DFT results

Formula	Space group	System	Theory	Remark	Surface energy per unit area [J m⁻²]
TiNbC	R3m	(11-20) surface, 7.7 Å film	AM05	doubtful: it includes the strain energy of another functional's geometry	3.34
tetragonal Rh<sub>4</sub>PtGa<sub>5</sub>	P4/mmm, no. 123	(110) surface, 8.3 Å thick film	HISS	doubtful: it includes the strain energy of another functional's geometry	1.55